First-principles data

compound; symmetry; case; functional; remark; result
Ni5Sn; Cmmm; (100) surface, 7.3 Å film; DFT (PBEsol); -; "average nearest-neighbor distance 2.424 Å; height difference between the highest and lowest nuclei in the film 5.927 Å; separation of the closest pair of atoms 2.363 Å"
Fe5Rh; C2/m; (100) surface, 17.2 Å film; DFT (PBEsol); -; calculated electronic band gap 0.00 eV
TiGe3O8; P2/m; -; MS-PBEl; -; "calculated widest gap in the density of states around E_F 1.794 eV; calculated gap between the highest occupied and lowest unoccupied levels 1.794 eV"
Cd3Hg2S3Se2; C2; (100) surface, 18.8 Å film; HSEsol; doubtful: it includes the strain energy of another functional's geometry; surface energy per unit area 0.58 J m-2
tetragonal Ga2Zr2Hf; P4/mbm, No. 127; -; hybrid DFT (HSE06); -; E_f -0.59 eV atom⁻¹
hexagonal ZnLaSi; P63/mmc, No. 194; Ge_Si defect, site fraction 1/12; HSE12s; -; density of states N(E) averaged over approximately E_F ± 0.4 eV 0.506 states/eV per atom
Sc4Pt2PdAg; R-3m; neutral Pt-on-Sc antisite (14-fold site), 32-atom cell; DFT (r2SCAN); -; density of states N(E) averaged over approximately E_F ± 0.4 eV 0.606 states/eV per atom
triclinic GaAl11Cu6Ir6; P1, No. 1; near configuration; hybrid DFT (HSE06); -; density of states N(E) averaged over approximately E_F ± 0.4 eV 0.064 states/eV per atom